First-principles data

Compound; Symmetry; System; Theory; Remark; Result
trimolybdenum silicide; #223; dissolved Zn, rich limits from the elemental reference phases or the onset of spontaneous vacancy formation, neglecting secondary compound phases; RPBE on r2SCAN geometries; "the same calculation in r2SCAN missed its lab check; this route is in doubt"; "equilibrium activation energy for diffusion by the Mo vacancy mechanism, relative to its most stable site (Mo-rich limit) 5.67 eV; Q (V_Mo mechanism, equilibrium, Si-rich, from the most stable site) 3.63 eV"
molybdenum mononitride; #62; dissolved Pd, rich limits from the elemental reference phases or the onset of spontaneous vacancy formation, neglecting secondary compound phases; PBEsol on r2SCAN geometries; "the same calculation in r2SCAN missed its lab check; the perfect host can distort, which makes this less sure; this route is in doubt"; "equilibrium activation energy for diffusion by the Mo vacancy mechanism, relative to its most stable site (Mo-rich limit) 3.78 eV; Q (V_Mo mechanism, equilibrium, N-rich, from the most stable site) 2.71 eV"
MoP; P-6m2; dissolved Na, rich limits set by the pure elements or spontaneous vacancies, ignoring other compounds; r2SCAN meta-GGA; "this method missed its lab check; this route is in doubt"; "equilibrium activation energy for diffusion by the Mo vacancy mechanism, relative to its most stable site (Mo-rich limit) 6.02 eV; Q (V_Mo mechanism, equilibrium, P-rich, from the most stable site) 4.61 eV"
MoC; P-6m2; dissolved Os, rich limits set by the pure elements or spontaneous vacancies, ignoring other compounds; PBEsol on r2SCAN geometries; the same calculation in r2SCAN missed its lab check; "equilibrium activation energy for diffusion by the Mo vacancy mechanism, relative to its most stable site (Mo-rich limit) 9.55 eV; Q (V_Mo mechanism, equilibrium, C-rich, from the most stable site) 9.10 eV"
AlMo3; #223; dissolved Cd, rich limits from the elemental reference phases or the onset of spontaneous vacancy formation, neglecting secondary compound phases; RPBE on r2SCAN geometries; "the same calculation in r2SCAN missed its lab check; this route is in doubt"; "equilibrium activation energy for diffusion by the Mo vacancy mechanism, relative to its most stable site (Mo-rich limit) 6.44 eV; Q (V_Mo mechanism, equilibrium, Al-rich, from the most stable site) 4.97 eV"
dimolybdenum carbide; #60; dissolved Sn, rich limits from the elemental reference phases or the onset of spontaneous vacancy formation, neglecting secondary compound phases; r2SCAN meta-GGA; "this method missed its lab check; this route is in doubt"; "equilibrium activation energy for diffusion by the Mo vacancy mechanism, relative to its most stable site (Mo-rich limit) 4.93 eV; Q (V_Mo mechanism, equilibrium, C-rich, from the most stable site) 4.68 eV"